First-principles data

Task: estimate the GGA-PBEsol result for a neutral Hg-on-Cd antisite (site 3 of 3) in Cd3HgS4 (P3m1) (32-atom cell, from the pure elements).
Answer: defect formation energy 0.9 eV

Task: estimate the PET-OMat-S+D3(BJ) (machine-learned potential) result for a neutral Ga-on-In antisite (Ga_In) in trigonal ordered In0.5Ga0.5As (P3m1) (36-atom cell, from the pure elements).
Answer: defect formation energy -0.3 eV

Q: What does r²SCAN give for a neutral P vacancy in zinc-blende InP (F-43m) (32-atom cell, P-rich)?
A: The defect formation energy is 3.2 eV.

Task: estimate the GGA-PBEsol result for a neutral Si monovacancy (V_Si) in C11b niobium disilicide (I4/mmm) (27-atom cell, Si-rich).
Answer: defect formation energy 3.2 eV

Task: estimate the PBEsol+D3(BJ) result for a neutral N vacancy (site 5 of 8) in Si3Ge3N8 (Pm) (28-atom cell, from the pure elements) (remark: doubtful: it includes the strain energy of another functional's geometry).
Answer: defect formation energy 2.9 eV

Q: What does r²SCAN+D3(BJ)-ATM give for a neutral Mo monovacancy (V_Mo) (11-fold site) in monoclinic Mo3Al8 (C2/m) (33-atom cell, Al-rich)?
A: The defect formation energy is 1.5 eV.

Task: estimate the rev-vdW-DF2 result for a neutral W monovacancy (V_W) in trigonal NbWS3Te (P3m1) (24-atom cell, from the pure elements) (remark: doubtful: it includes the strain energy of another functional's geometry).
Answer: defect formation energy 5.9 eV

Q: What does GGA-PBEsol give for a neutral O monovacancy (V_O) (4-fold site) in rhombohedral ordered In0.5Al1.5O3 (R3) (40-atom cell, from the pure elements) (remark: doubtful: it includes the strain energy of another functional's geometry)?
A: The defect formation energy is 4.8 eV.

Task: estimate the GGA-PBE result for a neutral interstitial O atom (O_i) in rhombohedral Ga2NAs (R3m) (28-atom cell, from the pure elements).
Answer: defect formation energy -2.5 eV

Task: estimate the GGA-PBE result for a neutral O vacancy in MgZnO2 (R-3m) (28-atom cell, from the pure elements).
Answer: defect formation energy 4.9 eV

Task: estimate the SCAN result for a neutral Al-on-In antisite (site 1 of 2) in In2Ga3AlAs6 (Pm) (24-atom cell, from the pure elements) (remark: doubtful: it includes the strain energy of another functional's geometry).
Answer: defect formation energy -0.6 eV

Q: What does r²SCAN give for a neutral Ga monovacancy (V_Ga) (4-fold site) in hexagonal ScGa3C3 (P63/mmc) (56-atom cell, from the pure elements) (remark: doubtful)?
A: The defect formation energy is 3.4 eV.